Calculated properties

When MgPd3Au3 (space group P63/m) is calculated with WC (remark: doubtful: it includes the strain energy of another functional's geometry), the E_f is -0.3 eV per atom.
We ran HSE on hexagonal Y4InSnC2 (space group P-6m2, no. 187) (remark: doubtful: it includes the strain energy of another functional's geometry) and found that its E_f is -0.6 eV per atom.
We ran SevenNet-0 (machine-learned potential) on TaNb6C2N5 (space group P-6m2) and found that its E_f is -0.7 eV per atom.
When tetragonal TaW8 (space group I4/mmm, no. 139) is calculated with TM (remark: doubtful: it includes the strain energy of another functional's geometry), the E_f is 0.0 eV per atom.
We ran GGA-PBEsol on orthorhombic SrSn2Te3 (space group Pmc2_1, no. 26) and found that its E_f is -0.7 eV per atom.
We ran MACE-MPA-0 (machine-learned potential) on Ni2CuTe2S4 (space group Cm) (remark: doubtful: it includes the strain energy of another functional's geometry) and found that its E_f is -0.1 eV per atom.
We ran r²SCAN on orthorhombic Zr3MoW (space group Cmcm, no. 63) and found that its E_f is 0.1 eV per atom.
We ran r²SCAN on orthorhombic Ru2CuAl3 (space group Pmma, no. 51) and found that its E_f is -0.6 eV per atom.
When Ti3Ta2NbGeSi2 (space group Amm2) is calculated with vdW-DF2, the E_f is -0.4 eV per atom.
When Cs2UBr6 (space group Fm-3m) is calculated with HSE (remark: doubtful: it includes the strain energy of another functional's geometry), the E_f is -1.9 eV per atom.
We ran PET-OMat-S (machine-learned potential) on orthorhombic Ga8S8TeSe3 (space group Pmm2, no. 25) and found that its E_f is -0.6 eV per atom.
We ran PET-OMAD-S (machine-learned potential) on triclinic V2Mo13 (space group P-1, no. 2) and found that its E_f is -0.1 eV per atom.
We ran MS0 on monoclinic SnSTe (space group P2_1/c, no. 14) (remark: doubtful: it includes the strain energy of another functional's geometry) and found that its E_f is -0.2 eV per atom.
When rhombohedral Rb2ScAgF6 (space group R-3, no. 148) is calculated with BEEF-vdW, the E_f is -3.1 eV per atom.
When beta-Li3TaO4 is calculated with BEEF-vdW (remark: doubtful: it includes the strain energy of another functional's geometry), the E_f is -2.6 eV per atom.
When Hf2TaSe6 (space group R-3) is calculated with vdW-DF-C09 (remark: doubtful: it includes the strain energy of another functional's geometry), the E_f is -1.2 eV per atom.
We ran HSE on monoclinic Sc6As3Sb2Bi (space group C2/m, no. 12) (remark: doubtful: it includes the strain energy of another functional's geometry) and found that its E_f is -1.3 eV per atom.
When Al4P3As (space group P3m1) is calculated with PET-OMat-S+D3(BJ) (machine-learned potential), the E_f is -0.5 eV per atom.
When trigonal SrFeO6I (space group P312, no. 149) is calculated with r2SCAN+rVV10 (remark: not the ground state; doubtful: it includes the strain energy of another functional's geometry), the E_f is -1.6 eV per atom.
When tetragonal Y3ScIn4 (space group P4/mmm, no. 123) is calculated with MACE-MPA-0 (machine-learned potential), the E_f is -0.5 eV per atom.
We ran RPA@r2SCAN on orthorhombic V5Mo (space group Cmmm, no. 65) and found that its E_f is 0.0 eV per atom.
When a freestanding sheet of orthorhombic CuCN2 (space group Cmcm, no. 63) (1L) is calculated with rMS-RPBEl (remark: doubtful: it includes the strain energy of another functional's geometry), the E_f is 0.5 eV per atom.
We ran MACE-MPA-0 (machine-learned potential) on CrB-type YSi (space group Cmcm, no. 63) and found that its E_f is -0.9 eV per atom. Measurements on it find a formation enthalpy of -0.698 eV/atom (298 K).
When orthorhombic InAlBP3 (space group Imm2, no. 44) is calculated with GGA-PBEsol, the E_f is -0.1 eV per atom.